Simulation summary

Crystal	Symmetry	System	Method	Transition level above valence band (0/-1) [eV]	Transition level below conduction band (0/-1) [eV]
α-quartz SiO2	P3221	C on O's site, net spin 2 μB at charge 0 and 1 μB at charge -1	HSE06	5.11	2.71